With r²SCAN+rVV10, we obtain for the band of the C-C stretch of CH bonded to two C and Ru (mixed with the skeletal bend at Ru bonded to two C and 9 Ru; the 2nd highest in wavenumber of 3 such; one mode per cell) at the reacting site before the step C5H5* → C5H4* + H* (earlier: Cp is adsorbed alone) on bare Ru(0001) (1.0 nm² cell) an average length of the bonds undergoing the stretching vibration of 1.460 Å, a k∥ (Cartesian, interatomic, along the bond) of 22.3 eV/Å² and a participation of the named motion in the band of 59 %.
With optB88-vdW//rev-vdW-DF2, we obtain for SiH3Cl_ad on the Si termination of tetragonal WSi2(112) already bearing F adatoms at an areal density of 12.1 nm⁻² (A = 1.24 nm²) (remark: the same calculation in rev-vdW-DF2 missed its lab check on clean surfaces; the surface itself rearranges; an adsorbed state may be short-lived; the layer has a lower arrangement that the search missed; the search may have missed a lower arrangement of the layer; may include a further rebuilding of the surface) an adsorption energy E_ads (negative = bound) of -0.45 eV and an adsorption energy penalty vs. the clean surface (positive = weaker binding) of -0.06 eV.